Computed values

BaScAu2Sb2 (P-3m1, trigonal) by r²SCAN+rVV10 -> density of states at the Fermi level with spin-orbit coupling 0.56 per eV per atom
HfCu5Au6 (Immm, orthorhombic) by r²SCAN -> V/N 15.3 Å³ per atom
MgZr3C2 (P6_3/mmc, hexagonal) by r²SCAN -> shortest Zr–C bond length 2.25 angstrom, NN Mg–Mg separation 3.34 angstrom
Zr2Co3Si4 (Cmce, orthorhombic) by r²SCAN -> Zr 4d orbital occupancy per atom 3.3, EF-referenced center of mass of the occupied Zr 4d partial DOS -2.82 eV, Co 3d orbital occupancy per atom 8.0, EF-referenced center of mass of the occupied Co 3d partial DOS -2.01 eV, Si 3p orbital occupancy per atom 2.9, EF-referenced center of mass of the occupied Si 3p partial DOS -4.13 eV